Computed values

At the r²SCAN level, Lu3GeS2 (C2/c, No. 15) shows a ρ_calc of 8.75 g/cc, a formation energy ΔEcp relative to the most competing phases of -13 meV per atom, a cohesive energy per atom of 5.60 eV atom⁻¹ and a DOS at EF of 0.23 per eV per atom.